Q: What does PBEsol on HSE06 geometries give for a C–F defect pair (C_O–F_O) in HfO₂ [Pca2₁] (charge 0, spin 1/2, on the O site with 3 Hf at a mean 2.10 Å and the O site with 4 Hf at a mean 2.18 Å, about C1 symmetry, nucleus: O with 3 Hf at 2.07 to 2.12 Å, 4.27 Å from the atom with the most spin) (remark: this charge is never the stable one; the electron may be partly the host's own)?
A: The isotropic ¹⁷O hyperfine coupling a is -9.47 MHz, the axial ¹⁷O hyperfine coupling b (A∥ = a + 2b) is -3.60 MHz, the quadrupole coupling eQVzz/h of ¹⁷O is 1.62 MHz and the net spin on the atom (in its Voronoi cell) is 0.022 electrons.

Q: What does r2SCAN on HSE06 geometries give for a N–vacancy defect pair (N_O–V_Al) in θ-Al₂O₃ [C2/m] (charge -2, spin 1, on the Al site with 4 O at a mean 1.77 Å and the O site with 3 Al at a mean 1.83 Å, about Cs symmetry, nucleus: O with 4 Al at 1.81 to 2.09 Å, 2.44 Å from the atom with the most spin) (remark: in a test radical the isotropic part was over 25% off the all-electron value)?
A: The isotropic ¹⁷O hyperfine coupling a is -25.2 MHz and the axial ¹⁷O hyperfine coupling b (A∥ = a + 2b) is -6.66 MHz.